DFT results

Task: estimate the PBE+D3(BJ) result for Sn3VS8 in P2/m (-0.8% uniaxial deformation along [010]).
Answer: maximum first-shell S–neighbour separation r_max 2.601 angstrom and mean transverse strain ε_trans 0.251 %